Calculations on an O atom (bonded to 3 Al at 1.78 to 1.84 Å; 4.8 Å into the amorphous Al2O3 from the electrode's outer plane) in a stack of amorphous Al2O3 between Pt(111) electrodes with LAK ΔSCF on r²SCAN geometries (remark: atoms' shifts narrowly missed their lab check; one small model of the interface; the shift's zero is unsure by a few tenths of an eV) yield an O 1s binding energy shift relative to the average in amorphous Al2O3 at 3 to 5.5 Å from the metal of 0.23 eV.
Calculations on an O atom (neighbours Ga at 2.04 Å (which has 5 O), In at 2.07 Å (5 O), In at 2.24 Å (4 O), In at 2.27 Å (5 O); 2.57 Å from the defect) at an O vacancy holding one H (charge -1; as H on metal; the missing O was bonded to 4 In; nearest metals In at 2.1 Å, In at 2.2 Å, In at 2.3 Å, In at 2.4 Å and Ga at 2.7 Å) in amorphous In-Ga oxide (In:Ga = 2:1) with LAK on r²SCAN geometries (remark: such values missed their lab check; a learned potential made the glass; it may ionize in a larger cell; metals trap two of the electrons, and in HSE06 such forms are almost never as stable as charge +1) yield a ¹⁷O NMR quadrupolar coupling parameter C_Q of -2.15 MHz and an electric-field-gradient (EFG) asymmetry η of 0.19.
With rev-vdW-DF2, we obtain for the decomposition of Ni(CH2CHCH2)2* to Ni(CH2CHCH2)(CH2CHCH)* + H* on the Ni/Si termination of NiSi(111) in the presence of preadsorbed nickel (7.8 atoms/nm²) (1.16 nm² of surface per periodic cell) (remark: this method missed its lab check on clean surfaces' barriers; the barrier may be far too high, as the path may not begin at the reactant's lowest pose; a lower path, on which other bonds change too, may exist) a transition-state energy referenced to the vapour-phase reactant of -2.79 eV.
With LC-ωPBE-D3(BJ)/SMD//B3LYP-D4, we obtain for the aqueous cleavage of the Si-H bond of Si(SiH3)3-H (a cluster model of silicon) by HF2⁻ (4 further explicit waters, etchant at 1 mol/L, associative path) (remark: this method missed its lab check) an overall free-energy barrier ΔG‡ (25 °C, largest climb from the reactants or any earlier minimum) of 88.4 kJ/mol and a log10 of the reaction rate per bond in 1/s from the Eyring equation at 25 °C with 1 M etchant of -2.7.
Calculations on the reaction H2O → OH* + H* (dissociative adsorption) on Cu(110) clean surface (cell cross-section 1.08 nm² parallel to the surface) with r²SCAN+rVV10 (remark: not checked against measurements) yield a reactant adsorption energy (negative if bound) of -0.62 eV, a reaction energy from separated reactants to product of -0.86 eV and a product energy referenced to the separated reactants, at the energetically preferred site found of -0.91 eV.
Calculations on Si_Hf–Zr_Hf in ferroelectric orthorhombic HfO2 (charge +1, spin 1/2, about C1 symmetry, nucleus: Hf with 7 O at 2.05 to 2.32 Å, 3.54 Å from the atom with the most spin) with HSE06 (remark: the electron may be partly the host's own; the isotropic part lacks core polarization) yield an isotropic hyperfine coupling constant of ¹⁷⁷Hf of -5.14 MHz and a dipolar ¹⁷⁷Hf hyperfine coupling constant T (A∥ = a_iso + 2T) of 0.17 MHz.
With transition-state theory with Eckart tunneling on ωB97M-V//ωB97X-D3(BJ), we obtain for the gas-phase abstraction Si(OCH3)4 + O → Si(OCH2)(OCH3)3 + OH a log10 k at 100 °C (high-pressure limit, k in cm³ molecule⁻¹ s⁻¹) of -12.7, a log10 k at 200 °C (high-pressure limit, k in cm³ molecule⁻¹ s⁻¹) of -12.5, a log10 k at 300 °C (high-pressure limit, k in cm³ molecule⁻¹ s⁻¹) of -12.3 and a log10 k at 400 °C (high-pressure limit, k in cm³ molecule⁻¹ s⁻¹) of -12.2.
Calculations on a single N adatom on bare InAs(110) with r²SCAN+rVV10 yield a d_TS(ad–As), shortest, lowest-barrier hop of 1.87 Å, a Δz from the clean surface's topmost atom, at the saddle point of the hop with the lowest activation energy of -0.84 Å, a net atomic charge from Bader analysis at the saddle of the easiest hop of -1.19 e and a magnitude of the adatom's Hirshfeld spin moment at the transition state of the lowest-barrier hop of 0.13 Bohr magnetons.